Computed values

Cu2ScTe3 (C2/m) | r2SCAN+rVV10 | absorption of a small sphere in water (400 to 700 nm) 13 μm²/μm³ | absorption of a small sphere in water (700 to 1350 nm) 10 μm²/μm³
LaPdAgSn2 (P4/nmm) | r2SCAN meta-GGA | absorption of a small sphere in water (400 to 700 nm) 20 μm²/μm³ | absorption of a small sphere in water (700 to 1350 nm) 7.8 μm²/μm³
TiPt$_{2}$Zn (Pmmn) | r2SCAN meta-GGA | absorption of a small sphere in water (400 to 700 nm) 12 μm²/μm³ | absorption of a small sphere in water (700 to 1350 nm) 3.9 μm²/μm³
Y$_{2}$In$_{5}$Sn (Pbam) | r2SCAN meta-GGA | absorption of a small sphere in water (400 to 700 nm) 13 μm²/μm³ | absorption of a small sphere in water (700 to 1350 nm) 3.6 μm²/μm³